Simulation summary

- TaC in Fm-3m, free-standing 0.67 nm thick (100) film, 3 atomic layers, 300 K, current along [011]: r2SCAN (remark: not checked against measurements) ballistic conductance per unit width for a Fermi level shift of -0.2 eV 8.02 G₀/nm, ballistic conductance per unit width for a Fermi level shift of -0.1 eV 8.34 G₀/nm, ballistic conductance per unit width for a Fermi level shift of +0.1 eV 8.84 G₀/nm, ballistic conductance per unit width for a Fermi level shift of +0.2 eV 9.05 G₀/nm
- PdSi in #62, freestanding (001) thin film (t = 1.84 nm), [100] transport at 300 K, 24 atomic layers, two Si-terminated surfaces with an as-cut outer Si–Pd interlayer distance of 0.73 Å: RPBE on rescaled r²SCAN geometries (remark: not checked against measurements) ballistic conductance per unit width for a Fermi level shift of -0.2 eV 9.34 G₀/nm, ballistic conductance per unit width for a Fermi level shift of -0.1 eV 8.85 G₀/nm, ballistic conductance per unit width for a Fermi level shift of +0.1 eV 11.5 G₀/nm, ballistic conductance per unit width for a Fermi level shift of +0.2 eV 12.9 G₀/nm
- Nb₃Al in #223, freestanding (111) thin film (t = 1.09 nm), 15 atomic planes, both outermost planes Al, [101̄] transport at 300 K: PBEsol + non-self-consistent spin-orbit coupling on rescaled r²SCAN geometries (remark: not checked against measurements) ballistic conductance per unit width for a Fermi level shift of -0.2 eV 3.86 G₀/nm, ballistic conductance per unit width for a Fermi level shift of -0.1 eV 3.61 G₀/nm, ballistic conductance per unit width for a Fermi level shift of +0.1 eV 2.47 G₀/nm, ballistic conductance per unit width for a Fermi level shift of +0.2 eV 2.47 G₀/nm
- HfSi₂ in #63, freestanding (010) thin film (t = 2.43 nm), [100] transport at 300 K, 16 atomic layers, two Si-terminated surfaces with an as-cut outer Si–Hf interlayer distance of 2.10 Å: RPBE on rescaled r²SCAN geometries (remark: not checked against measurements) ballistic conductance per unit width G/W 13.5 G₀/nm, specific ballistic conductance G_b/A 0.425 ×10¹⁵ S/m², area-normalized ballistic conductance relative to bulk 1.12, σ/σ_bulk in the constant relaxation time approximation with τ = τ_bulk 0.993